Calculated properties

| crystal | space group | method | remark | ScCuSnS3–ScAgSnS3 mixing energy (Cmc21 endmembers as reference) [meV/atom] |
|---|---|---|---|---|
| Sc2CuAgSn2S6 | Cm | r2SCAN | doubtful: the cell and its end members may not have kept one structure | 17.89 |